Calculated properties

gaseous RuCl3(OH), name: trichloro(hydroxo)ruthenium by ωB97X-D3(BJ) => ∠(Cl–Ru–O)_max 118 °